Calculated properties

compound, symmetry, system, method, remark, result
aluminium nitride, P63mc, "30° 1/3⟨1-100⟩ partial dislocation on the basal plane, Burgers vector 1/3⟨1-100⟩, line along ⟨11-20⟩, glide plane (0001), core structure: Al core: glide set, with its core atoms paired along the line; N core: glide set, unreconstructed, dipole array with cores 14 Å apart", r²SCAN, not checked against measurements, "lower bound of the signed atomic volume change (Voronoi, vs. bulk) at the aluminum core -3.6 %; upper limit of the per-atom Voronoi volume change with respect to the perfect crystal, Al core 16.3 %"
zinc telluride, F-43m, "full 60° dislocation, Burgers vector 1/2⟨110⟩, line along ⟨110⟩, glide plane (111), core structure: glide set, with a 5/7 ring and a single period, dipole array with cores 21 Å apart", r²SCAN, not checked against measurements, "lower bound of the signed atomic volume change (Voronoi, vs. bulk) at the tellurium core -6.4 %; upper limit of the per-atom Voronoi volume change with respect to the perfect crystal, Te core 15.5 %"
SiC, F-43m, "Frank partial of interstitial type, Burgers vector 1/3⟨111⟩, line along ⟨110⟩, fault plane (111), lowest core structure found, dipole array with cores 15 Å apart", r²SCAN, not checked against measurements, "lower bound of the signed atomic volume change (Voronoi, vs. bulk) at the silicon core -11.5 %; upper limit of the per-atom Voronoi volume change with respect to the perfect crystal, Si core 17.6 %"
cadmium(II) telluride, F-43m, "90° Shockley partial dislocation, Burgers vector 1/6⟨112⟩, line along ⟨110⟩, glide plane (111), core structure: glide set, unreconstructed, dipole array with cores 22 Å apart", r²SCAN, not checked against measurements, "lower bound of the signed atomic volume change (Voronoi, vs. bulk) at the cadmium core -4.7 %; upper limit of the per-atom Voronoi volume change with respect to the perfect crystal, Cd core 14.3 %"
boron monophosphide, F-43m, "full 60° dislocation, Burgers vector 1/2⟨110⟩, line along ⟨110⟩, glide plane (111), core structure: glide set, with a 5/7 ring and a single period, dipole array with cores 16 Å apart", r²SCAN, not checked against measurements, "lower bound of the signed atomic volume change (Voronoi, vs. bulk) at the boron core -10.1 %; upper limit of the per-atom Voronoi volume change with respect to the perfect crystal, B core 17.4 %"
aluminum monophosphide, F-43m, "90° Shockley partial dislocation, Burgers vector 1/6⟨112⟩, line along ⟨110⟩, glide plane (111), core structure: glide set, with the single-period reconstruction, dipole array with cores 19 Å apart", r²SCAN, not checked against measurements, "lower bound of the signed atomic volume change (Voronoi, vs. bulk) at the aluminum core -5.1 %; upper limit of the per-atom Voronoi volume change with respect to the perfect crystal, Al core 7.6 %"